Simulation summary

crystal  system  theory  remark  log10 of the net rate per site in s⁻¹, ignoring competing reactions (150 °C)  log10 of the net rate per site in s⁻¹, ignoring competing reactions (250 °C)  log10 of the net rate per site in s⁻¹, ignoring competing reactions (350 °C)
amorphous HfO2 with 6.7 OH per nm²  reaction [C4H9S]* + InMe3 → Me* + [C4H9S]InMe2 (InMe3 = trimethylindium) at a full inhibitor layer of butanethiol (bound by BuSH + OH* → C4H9S* + H2O; 3.3 per nm²), 1.19 nm² cell, gas at 10 Pa  transition-state theory on HSE06-D3(BJ)//r2SCAN+rVV10  not checked against measurements; from a constrained structure, not a true saddle; one patch of a glass that a learned potential made; the products lie above the transition state; the separated products may be too high; with estimated vibrations  -3.0  -1.5  -1.2